Computed values

Zr2Fe21B6 (Fm-3m) by r²SCAN => V/N 10.9 Å^3/atom
RhBi3 (Im-3) by r2SCAN+rVV10 => V/N 28.1 Å^3/atom
C18H9F4N3O4 (P-1) by r2SCAN+rVV10 => V/N 10.6 Å^3/atom
Hf2Pd3Au (P4mm) by r²SCAN => V/N 17.2 Å^3/atom
CuFeICl3 (P1) by r2SCAN+U+rVV10 => V/N 27.0 Å^3/atom
Cs2Ca(CO3)2 (R-3m) by r²SCAN => V/N 16.5 Å^3/atom
C13H17BrClNO2 (P2_1) by r2SCAN+rVV10 => V/N 9.7 Å^3/atom
La2CuFeO6 (P2_1/c) by r2SCAN+U => V/N 11.9 Å^3/atom